- the reaction MoO2(acac)2(g) + 4/3 AlH3(N(CH3)3)(g) → Mo(s) + 4/3 AlH2(acac)(g) + 4/3 N(CH3)3(g) + 10/3 CO(g) + 3 H2(g), acac: acetylacetonate: ωB97M(2) with measured sublimation enthalpies (remark: the same calculation in ωB97M-V missed its lab check) reaction enthalpy at 298 K 2.42 eV